Q: What does PET-MAD-S 1.6+D3(BJ) (machine-learned potential) give for CdHgZn2S4 (cadmium mercury zinc sulfide) (space group No. 160)?
A: The C44 is 16.02 GPa, the Poisson's ratio (Voigt–Reuss–Hill average) is 0.363, the longitudinal sound velocity vl (polycrystalline) is 4.173 km/s, the vt (polycrystal) is 1.935 km/s and the elastic-constant Debye temperature TD is 231.0 K.

Task: estimate the r²SCAN result for Ca2C4N4Se3S (space group No. 1).
Answer: mean atomic volume 18.6 Å3/atom

Task: estimate the HSE12s result for Nb2PdSi2 (niobium palladium silicide) (space group No. 71).
Answer: mean atomic volume 15.0 Å3/atom

Q: What does HSE give for Cu2ZnSnS3Se (space group P1)?
A: The calculated band gap Eg is 1.29 eV.